First-principles data

When ZnO (wurtzite, P63mc) at ambient pressure is measured, the band gap is 3.37 eV. wurtzite ZnO [P63mc] (at 2 GPa) was studied in DFT-LDA, where its theoretical minimum vertical band gap equals 0.826 eV.